Computed values

MgNiO2 [P4/mmm] by r2SCAN+U → energy separation to the next valence band of the same spin 0.00 eV